compound	space group	method	result
RbLuP2O7	P2_1/c, #14	DFT (r2SCAN)	E_g (r2SCAN, no SOC) 5.78 eV
Cu3ZnGe	R-3m	DFT (r2SCAN)	absorption cross section per particle volume (C_abs/V) for a small sphere immersed in water, 400 to 700 nm 15 μm²/μm³; absorption cross section per particle volume (C_abs/V) for a small sphere immersed in water, 700 to 1350 nm 2.2 μm²/μm³
BaBiSe3	C2/m	r2SCAN+rVV10	Ba 5p orbital occupancy per atom 6.0; barium 5p band centre (filled states only, valence band top at zero) -12.70 eV; Bi 6s orbital occupancy per atom 1.9; bismuth 6s band centre (filled states only, valence band top at zero) -10.28 eV; Bi 6p orbital occupancy per atom 2.3; Se 4p orbital occupancy per atom 4.8
YGa2Ge2	P-3m1	DFT (r2SCAN)	bare conduction-electron plasma energy E_p 4.87 eV; minimum Drude plasma frequency over polarization directions 3.24 eV; energy of the lowest plasmon mode 14.89 eV; solar absorptivity of the opaque material 43 %; daylight transmittance of a 10 nm film 19 %; width of the energy range where the principal components of Re ε differ in sign 0.00 eV
HfZrNi4In2	P-6m2, #187	DFT (r2SCAN)	imaginary part of the dielectric constant due to interband transitions at 0.5 eV 29; imaginary part of the dielectric constant due to interband transitions at 0.75 eV 34; imaginary part of the dielectric constant due to interband transitions at 1 eV 28; imaginary part of the dielectric constant due to interband transitions at 1.25 eV 19; imaginary part of the dielectric constant due to interband transitions at 1.5 eV 14; imaginary part of the dielectric constant due to interband transitions at 2 eV 11
Rh4Pt	Immm, #71	DFT (r2SCAN)	Rh 4d orbital occupancy per atom 8.1; centroid of the occupied Rh 4d PDOS (E_F = 0) -3.06 eV; Pt 5d orbital occupancy per atom 8.8; centroid of the occupied Pt 5d PDOS (E_F = 0) -3.98 eV
Mn5(PO4)2(P2O7)2	P2_1/c, #14	r2SCAN+U	mean Bader effective charge Q_B of Mn 1.88 e; mean Bader effective charge Q_B of P 3.88 e; mean Bader effective charge Q_B of O -1.49 e
SrPd6Bi4	P-6m2	DFT (r2SCAN)	minimum Pd–Bi interatomic distance 2.71 Å; minimum Sr–Bi interatomic distance 3.40 Å